Task: estimate the PET-OMat-S (machine-learned potential) result for PdCo2Ge2 (P4/mbm).
Answer: compression modulus 170 GPa

Q: What does PET-OMat-S (machine-learned potential) give for RhTiSi (#62)?
A: The compression modulus is 181 GPa.

Q: What does PBEsol give for PbCdSn2Te3Se (Pmmm)?
A: The compression modulus is 50 GPa.

Q: What does PBEsol give for InAgTi (#194)?
A: The compression modulus is 112 GPa.

Task: estimate the MACE-MPA-0 (machine-learned potential) result for HfTa2TiSi2 (Pmc21).
Answer: compression modulus 180 GPa

Task: estimate the PET-OMat-S (machine-learned potential) result for In4AlP4Sb (I-4m2).
Answer: compression modulus 56 GPa

Task: estimate the MACE-MPA-0 (machine-learned potential) result for AlCuCoRu (#216).
Answer: compression modulus 178 GPa

Q: What does r2SCAN give for Ge5C3 (I-42m)?
A: The compression modulus is 140 GPa.

Q: What does PET-OMAD-S (machine-learned potential) give for Ga₄In₈Sb₉P₃ (#42)?
A: The compression modulus is 49 GPa.

Q: What does MACE-MPA-0 (machine-learned potential) give for Pt₆Fe₂V (#69)?
A: The compression modulus is 236 GPa.

Task: estimate the r2SCAN result for GaInCdSiAs₄ (#82).
Answer: compression modulus 67 GPa

Q: What does PBEsol give for Pb₄GeTe₅ (#79)?
A: The compression modulus is 42 GPa.

Q: What does HSE06 give for CoFeLaB₂ (#119)?
A: The compression modulus is 142 GPa.

Task: estimate the PBEsol result for RuNb₂ (#164).
Answer: compression modulus 236 GPa

Task: estimate the PBEsol result for In₆Ir₄Ba (#121).
Answer: compression modulus 112 GPa

Task: estimate the SevenNet-l3i5 (machine-learned potential) result for In₄AuAg₅Sb₄ (#2).
Answer: compression modulus 49 GPa

Q: What does MACE-MPA-0 (machine-learned potential) give for zirconium(IV) selenide (ZrSe₂) (#12)?
A: The compression modulus is 51 GPa.

Q: What does PBEsol give for PtBa₆S₅ (#12)?
A: The compression modulus is 46 GPa.

Q: What does MACE-MPA-0 (machine-learned potential) give for Ga₂NiV (#123)?
A: The compression modulus is 130 GPa.

Q: What does SevenNet-0 (machine-learned potential) give for Ga₄Ag₄Se₃S₅ (#1)?
A: The compression modulus is 51 GPa.

Task: estimate the PET-MAD-S 1.6 (machine-learned potential) result for Zr₇HfC₄N (#160).
Answer: compression modulus 135 GPa

Q: What does PET-OMat-S (machine-learned potential) give for ZnCoIr₂ (#119)?
A: The compression modulus is 235 GPa.

Task: estimate the EAM (force field) result for NiPd₂Pt₃Co₄ (#123).
Answer: compression modulus 211 GPa

Task: estimate the MACE-MPA-0 (machine-learned potential) result for SnRuVTi (#216).
Answer: compression modulus 173 GPa

Q: What does MACE-MPA-0 (machine-learned potential) give for Zn₂MgP₂ (#164)?
A: The compression modulus is 77 GPa.

Q: What does PBEsol give for Pt2NiCu3 (I41/amd)?
A: The compression modulus is 218 GPa.

Q: What does SevenNet-0 (machine-learned potential) give for Ti₂Hf₂N₃ (#12)?
A: The compression modulus is 226 GPa.

Task: estimate the SevenNet-l3i5 (machine-learned potential) result for ZrHf₂C₂N (#8).
Answer: compression modulus 235 GPa

Task: estimate the MACE-MPA-0 (machine-learned potential) result for RhRb₃CsO₄ (#8).
Answer: compression modulus 25 GPa

Task: estimate the r2SCAN result for SnPbCd₂Rb₄ (#38).
Answer: compression modulus 13 GPa

Q: What does PET-OMat-S (machine-learned potential) give for Zr₂Hf₅C₇ (#139)?
A: The compression modulus is 231 GPa.

Q: What does EAM (force field) give for Ni2Cu3Ag3Al2 (Pm)?
A: The compression modulus is 113 GPa.